According to vdW-DF2, the (110) surface of TiVCrMn (P4mm) (6.1 Å film) (remark: doubtful: the cells may be in different spin or electronic states, so their differences needn't come from the stated change) has a net magnetic moment of 0.55 μB per atom.

At the HSE06 level, Ag2Br6Mo (R-3) shows a net magnetic moment of 0.22 μB per atom.